Simulation summary

an O dangling bond (backed by one Si) near the interface of amorphous SiO2 on monolayer MoS2 (3.4 Å into the amorphous SiO2 from interface 2) was studied in r2SCAN+rVV10 (remark: one site in one model; the same calculation in HSE06 missed its lab check), where its trap level Et(0/-1) measured from EV of the MoS2 monolayer equals 0.58 eV.